ZnPt2Ga (I4/mmm) was studied in PET-OMat-S (machine-learned potential), where its incompressibility equals 173 GPa.
KCaI3 (R-3) was studied in PET-OMat-S (machine-learned potential), where its incompressibility equals 12 GPa.
Within PET-OMat-S (machine-learned potential), BeZnTe2 (Cm) is found to have an incompressibility of 49 GPa.
La2MgZnN (P4/mmm) was studied in PET-OMat-S (machine-learned potential), where its incompressibility equals 62 GPa.
TaCuSn (P63/mmc) was studied in PBEsol, where its incompressibility equals 162 GPa.
Within BEEF-vdW, Ca2ZnO3 (Immm) is found to have an incompressibility of 98 GPa.
Within WC, Ga2AlP2As (I-4m2) is found to have an incompressibility of 77 GPa.
Within PET-OMat-S (machine-learned potential), CaLaZn4 (F-43m) is found to have an incompressibility of 48 GPa.
Within MACE-MPA-0 (machine-learned potential), ordered Zr0.75Hf0.25Al2 (P3m1) is found to have an incompressibility of 140 GPa.
Within HSE06, SrAg2O2 (P-3m1) is found to have an incompressibility of 84 GPa.
In2GaNAs2 (P3m1) was studied in PBEsol, where its incompressibility equals 73 GPa.
ordered CdS0.25Se0.25Te0.5 (I-42m) was studied in Stillinger-Weber (force field), where its incompressibility equals 48 GPa.